r²SCAN run on (010) orthorhombic LGSe surface finished: ionization energy = 6.31 eV
r²SCAN run on calcium metaantimonate (CaSb2O6) (P4_2/mnm), (100) face finished: ionization energy = 8.14 eV
r²SCAN run on (01-12) In2(CN2)3 surface (R-3c) finished: ionization energy = 6.64 eV
r²SCAN run on (10-14) SrGa2Sb2 surface (R-3m) finished: ionization energy = 3.82 eV
r²SCAN+rVV10 run on (10-11) ZrGe2O6 surface (P-31m) finished: ionization energy = 7.40 eV
r²SCAN+rVV10 run on (210) ordered Mg0.2Cd0.8S surface (I-4) finished: ionization energy = 6.34 eV
r²SCAN+rVV10 run on (100) K2HgGeTe4 surface (I-42m) finished: ionization energy = 5.43 eV
r²SCAN+D4 run on (0001) hexagonal Bi2Ge2Te5 surface finished: ionization energy = 5.17 eV
r²SCAN run on indium monosulfide (InS) (Pnnm), (101) face finished: ionization energy = 5.58 eV
r²SCAN run on (100) AgAsS surface (Pnma) finished: ionization energy = 4.75 eV
r²SCAN+rVV10 run on (011) AcSiSe3 surface (P2_1/c) finished: ionization energy = 5.18 eV
r²SCAN run on (102) CdIn2SnP4 surface (I-42m) finished: ionization energy = 5.36 eV